DFT results

| crystal | symmetry | case | theory | remark | result |
|---|---|---|---|---|---|
| SnCrTe3 | - | sheet | PW91 | - | largest local magnetic moment (spin contribution) 3.470 μ_B |
| SiGe | Imm2 | -1.5% biaxial strain in the (100) plane | GGA-PBEsol | - | average volume per atom 21 A^3/atom |
| niobium disulfide (NbS2) | - | 2D form | GGA-PBE | - | average DOS within approximately ±0.4 eV of the Fermi level 0.518 states/eV per atom |
| monoclinic silver carbonate | - | - | GGA-PBE | - | average electron effective mass 0.74 m_0 |
| monoclinic Hf5N5O2 | C2/m, no. 12 | +0.8% biaxial strain in the (001) plane | PET-OMat-S (machine-learned potential) | - | strain energy Es 2.495 meV/atom; mean biaxial stress (tension positive) 4.261 GPa |
| K3Na2Br5 | I4/mmm | - | PET-MAD-S 1.6 (machine-learned potential) | - | formation energy -2.0 eV atom⁻¹ |
| O3-NaScO2 | R-3m | +1.5% biaxial strain in the (0001) plane | GGA-PBEsol | - | lowest optical-branch frequency at the BZ center (negative for an imaginary mode) 160.9 1/cm; one-third of the trace of the high-frequency dielectric tensor 3.882; long-wavelength index of refraction (isotropic average) 1.970; optical anisotropy Δn (ne − no) -0.295 |
| tetragonal ThRu2Ge2 | I4/mmm, no. 139 | +0.8% uniaxial strain along [110] | GGA-PBEsol | without LO-TO splitting | ω_max(Γ) 289 1/cm |